AsPSe₄ in No. 15 / r²SCAN+rVV10 / calculated direct band gap: 1.30 eV
Ba₂Mn₃Se₆O₁₈ in No. 14 / r²SCAN+U / calculated direct band gap: 1.14 eV
Fe2Ti3Sb(PO4)6 in P1 / HSE06 / calculated direct band gap: 1.88 eV / calculated electronic band gap Eg with SOC included: 1.86 eV
Cs₂V₂O₆·H₂O in No. 57 / r²SCAN / calculated direct band gap: 3.46 eV
(O2)BiF6 in P-1 / HSE06 / calculated direct band gap: 2.96 eV / calculated electronic band gap Eg with SOC included: 2.96 eV
chromium zirconium vanadium oxide CrZrVO₆ in No. 102 / HSE06 / calculated direct band gap: 2.17 eV
C₁₆H₁₃Cl₂FN₂OS in No. 2 / HSE06 / calculated direct band gap: 3.32 eV / calculated electronic band gap Eg with SOC included: 3.29 eV
cesium cadmium nickel fluoride Cs₅CdNi₄F₁₅ in No. 194 / HSE06 / calculated direct band gap: 5.96 eV